First-principles data

MgNi2Ga (P4/mmm, #123)
functional: MACE-MPA-0 (machine-learned potential)
volume per atom: 13.2 Å3/atom

HfWO4 (C2/m, #12)
functional: DFT (r2SCAN)
volume per atom: 13.4 Å3/atom